Calculated properties

r²SCAN run on AlTaO4 (space group C2/m, monoclinic), (100) facet, 17.4 Å film finished: conduction band minimum below the vacuum level = 3.63 eV
PBEsol run on GdSb, (001) film, about 9 Å thick, with Lu for the outermost Gd (remark: doubtful) finished: density of electronic states g(E) within roughly 0.2 eV on either side of the Fermi level = 0.149 states/eV per atom, spin polarisation of the electronic states near the Fermi level = 25.16 %
PBEsol run on WZ AlAs, (10-10) facet, 6.9 Å film finished: conduction band minimum below the vacuum level = 3.91 eV; vs measured: AlAs (F-43m): electron affinity 3.5 eV (approximate value)
r2SCAN+D3(BJ) run on CdSn5O6 (space group Pmm2), sheet, 1 layer finished: calculated band gap = 1.80 eV
PBE+D3(BJ) run on ordered BiSbS1.5Te1.5 (space group Cm, monoclinic), sheet, 1 layer finished: conduction band minimum below the vacuum level = 4.64 eV
PBEsol run on In2As3Sc3N8 (space group Pm) finished: volume = 14.8 Å³ per atom
PBE run on ordered Hg0.5Zn0.25Cd0.25Te (space group I-42m, tetragonal) finished: volume = 34.5 Å³ per atom
PBE run on ZrSiC2 (space group Pmc21, orthorhombic), neutral C monovacancy (4-fold site), 32-atom cell finished: density of electronic states g(E) within roughly 0.4 eV on either side of the Fermi level = 0.170 states/eV per atom
PBE run on Ge4Si3C (space group P3m1, trigonal), (11-20) facet, 3.8 Å film finished: conduction band minimum below the vacuum level = 4.34 eV
PBE0@PBE run on 2H-GaAs finished: calculated band gap = 1.77 eV; vs measured: GaAs (cubic, F-43m): band gap 1.42 eV (direct)
PBEsol run on zinc-blende BP (space group F-43m, cubic) (remark: doubtful: it includes the strain energy of another functional's geometry) finished: heat of formation = -0.44 eV/atom; vs measured: formation enthalpy -115.5 kJ/mol (cubic, 298 K)
LDA run on PtNiCuAl3 (space group R3m, rhombohedral) finished: density of electronic states g(E) within roughly 0.4 eV on either side of the Fermi level = 0.498 states/eV per atom
SevenNet-0 (machine-learned potential) run on Ca4SbAsSe (space group P3m1) (remark: doubtful: the cell and its end members may not have kept one structure) finished: ΔE_mix vs. P-6m2 Ca4Sb2Se and P-6m2 Ca4As2Se = 5.006 meV/atom
optB88-vdW run on Ti2AgIn (space group P4mm, tetragonal), (110) facet, 4.6 Å film finished: work function = 4.15 eV
r²SCAN run on Cd2HgZnTe4 (space group P3m1) finished: calculated widest band gap in the vicinity of the Fermi level = 0.622 eV, calculated E_LUMO − E_HOMO = 0.622 eV
HSE06 run on wurtzite AlP (space group P63mc), (10-10) surface, 6.7 Å film finished: E_vac − E_VBM = 6.24 eV
rev-vdW-DF2 run on graphite (C) (space group P63/mmc), neutral F interstitial, 36-atom cell finished: largest host-atom relaxation distance = 0.224 angstrom
PBEsol run on CaFeOS (space group P63mc), neutral Fe vacancy, 32-atom cell (remark: not the ground state) finished: density of electronic states g(E) within roughly 0.4 eV on either side of the Fermi level = 0.554 states/eV per atom, spin polarisation of the electronic states near the Fermi level = -62.64 %, net magnetic moment of the simulation cell (spin only) = 29.27 μ_B, maximum local spin moment = 2.991 μ_B
PBE run on BiSbTe3, neutral Te on the Bi site in a sheet, 35-atom cell finished: thickness excluding van der Waals radii = 7.509 angstrom, average outward relaxation of the first-neighbor shell around the defect = -0.077 angstrom, largest host-atom relaxation distance = 0.128 angstrom
LDA run on InSbTe3 (space group P-1, triclinic), Ge substituting for In, 1 in 6 (remark: doubtful) finished: density of electronic states g(E) within roughly 0.4 eV on either side of the Fermi level = 0.309 states/eV per atom
PBE0@PBE run on SiCO4 (space group Cc, monoclinic), (010) facet, 7.8 Å film finished: E_vac − E_VBM = 10.34 eV
PBE run on IrPtSi2 (space group Pmn21, orthorhombic), As substituting for Si (site 1 of 2), 1 in 16 finished: substitution energy = 1.25 eV
PBE+D4 run on GaS (space group R-3m) (remark: doubtful: it includes the strain energy of another functional's geometry) finished: heat of formation = -0.71 eV/atom; vs measured: GaS (P63/mmc): formation enthalpy -46.4 kcal/mol (298 K, combustion calorimetry)
optB86b-vdW run on BiSbSeTe2 (space group C2/m, monoclinic), sheet, 2 layers finished: calculated band gap = 0.41 eV
r²SCAN run on Zr2SiGe (space group P21/m), (010) surface, 3.9 Å film finished: work function = 3.92 eV
WC run on ordered In0.25Ga0.75Sb (space group P-43m, cubic) finished: bulk modulus B = 49 GPa
r²SCAN run on Al2PAs (space group Cm) finished: volume = 21.6 Å³ per atom
HSE06@PBE run on B1 MgSe, (001) facet, 8.2 Å film finished: calculated band gap = 2.75 eV; vs measured: bulk MgSe (zinc blende, F-43m): band gap 4.05 eV (300 K)
PBE run on GeSi5 (space group P3m1, trigonal), Ga substituting for Ge (site 2 of 2), 1 in 6 finished: a = 3.874 angstrom, unit cell dimension c = 19.27 angstrom, ⟨dNN⟩ (dopant site, 4-fold coordination) = 2.397 angstrom, relative change in volume per atom = 0.022 %
RPBE run on w-BN (space group P63mc, hexagonal), (10-10) facet, 8.8 Å film finished: E_vac − E_VBM = 6.25 eV
PBEsol run on CoSe (space group P63/mmc, hexagonal), (11-20) facet, 7.1 Å film finished: density of electronic states g(E) within roughly 0.4 eV on either side of the Fermi level = 0.769 states/eV per atom
RPBE run on ordered In0.5Ga0.5Te (space group R-3m, rhombohedral), (11-20) facet, 8.5 Å film finished: density of electronic states g(E) within roughly 0.2 eV on either side of the Fermi level = 0.368 states/eV per atom